gaseous Hf(NMe2)(OiPr), name: (dimethylamido)(isopropoxo)hafnium / ωB97M-V//ωB97X-D3(BJ) (remark: not checked against measurements) / adiabatic ionization potential: 5.93 eV